DFT results

Calculations on Fm-3m AcH2(110) on F-43m AlSb(110) with r2SCAN+rVV10 yield a minimum atom–atom distance between film and substrate of 2.99 Å and an interface dipole barrier of -2.22 eV.
Calculations on P63/mmc BN(0001) on Fm-3m TiC(100) with r2SCAN+rVV10 (remark: this method missed its lab check) yield a static dielectric constant ε<sub>⊥</sub> of the film perpendicular to its plane of 3.24.
With r2SCAN+rVV10, we obtain for the trigonal PtSe<sub>2</sub> (0001)/cubic SrTe (100) interface (remark: this method failed a lab check: work of separation) a W<sub>sep</sub> of 0.39 J/m2.
With r2SCAN+rVV10 with HSE06 band edges, we obtain for the rhombohedral SmSI (0001)/orthorhombic RuP<sub>2</sub> (010) heterojunction (remark: 4f levels left out) a VBM of SmSI relative to RuP<sub>2</sub> of -0.49 eV and a CBM of SmSI relative to RuP<sub>2</sub> of 1.64 eV.
With r2SCAN+rVV10, we obtain for the cubic Fe (111)/tetragonal Bi<sub>2</sub>O<sub>2</sub>Te (101) interface (remark: this method failed a lab check: work of separation) a W<sub>sep</sub> of 1.77 J/m2.
With DFT-HSE06, we obtain for chlorine at an interfacial interstitial position in the NiGe(101)/Ge(111) contact (1.79 x 10^14 cm^-2) (remark: another sort of site lies lower; a lone dopant may differ; an idealized interface; the same calculation in r2SCAN failed its lab check) an E<sub>seg</sub> (from bulk Ge) of -2.53 eV, a segregation energy E<sub>seg</sub> from the NiGe interior of -3.80 eV and an E(impurity in NiGe) − E(impurity in Ge) of 1.26 eV.
Calculations on a CoAl (110) coating on rock salt-type LiCl (110) with r2SCAN+rVV10 with HSE06 band edges yield an n-type SBH of 3.60 eV.
Calculations on the orthorhombic BaPd (010)/tetragonal CaO<sub>2</sub> (001) interface with r2SCAN+rVV10 yield a minimum atom–atom distance between film and substrate of 2.04 Å and an interface dipole barrier of -0.98 eV.